Computed values

- LaCuSi in P6_3/mmc, (10-13) face: DFT (PBEsol) workfunction 2.87 eV
- FeSi-type ZrSb, (100) face: DFT (r2SCAN) workfunction 4.06 eV